Computed values

Sn₄MgTe₅ (112̄0) [R3̄m], 8.8 Å film by vdW-DF-cx → E_vac − E_VBM 4.77 eV
Ta₂SrO₆, (010)-cut slab, about 8 Å thick (on the ordered crystal's own axes), with Sb for the outermost Ta by GGA-PBEsol → E_vac − E_VBM 6.63 eV
Sn₂ZnBeAs₄ (100) [I4̄], 14.3 Å film by DFT-LDA → E_vac − E_VBM 4.96 eV
Ga₂SSeTe (010) [Cm], 3.9 Å film by GGA-PBEsol → E_vac − E_VBM 5.53 eV
PtS2, neutral S vacancy in a sheet, 36-atom cell by HSE12 (remark: doubtful) → E_vac − E_VBM 6.41 eV
HgNO₃I [Pnma], atomically thin sheet, 1 layer by HSEsol → E_vac − E_VBM 7.82 eV
SrNa₂O₂ (112̄0) [P3̄m1], 7.5 Å film by TM → E_vac − E_VBM 3.62 eV
Ag₂GeSbS₄ (110) [Pmn2₁], 10.3 Å film by HISS → E_vac − E_VBM 5.66 eV
C₃NH₅Br, atomically thin sheet by r2SCAN meta-GGA → E_vac − E_VBM 7.02 eV
Al₂O₃ (010) [P2₁/c], 18.0 Å film by HSE12s → E_vac − E_VBM 8.71 eV
ZrHf₄S₈Te₂, neutral Zr-on-Hf antisite (5-fold site) in a sheet, 30-atom cell by HSEsol+SOC → E_vac − E_VBM 5.53 eV
VNbO₅ (010) [P2₁/m], 7.4 Å film by HSE06 hybrid DFT → E_vac − E_VBM 7.98 eV
TaLaO₄ (101) [I4₁/a], 9.7 Å film by HSE06 hybrid DFT → E_vac − E_VBM 6.18 eV
Ga₃InSe₃S, atomically thin sheet by GGA-PBEsol → E_vac − E_VBM 5.93 eV
NiRb₂Br₅ (100) [I4mm], 18.6 Å film by HSE06 hybrid DFT → E_vac − E_VBM 6.98 eV
AlGaBaTe₄, (100)-cut slab, about 8 Å thick (on the ordered crystal's own axes), with S for the outermost Te by HSEsol → E_vac − E_VBM 5.95 eV